Simulation summary

## ZrTa2Mo6 in P-31m
PET-OMat-S (machine-learned potential) results
softest optical mode frequency at q = 0 (negative if unstable): 110.2 1/cm

## MgAg2Al2 in C2/m, No. 12, under biaxial strain of +1.2% in the (001) plane
EAM (force field) results
remark: doubtful: it relaxed to a cell whose proportions differ from the given one's by over 8%
softest optical mode frequency at q = 0 (negative if unstable): 14.11 1/cm

## Pt5Au4 in I4/mmm, No. 139
LDA results
remark: doubtful: it includes the strain energy of another functional's geometry
formation energy: 0.1 eV atom⁻¹

## ZrMoS4 in Pmmn, No. 59
optB88-vdW results
density of states within about 0.4 eV of the Fermi energy: 0.597 states/eV per atom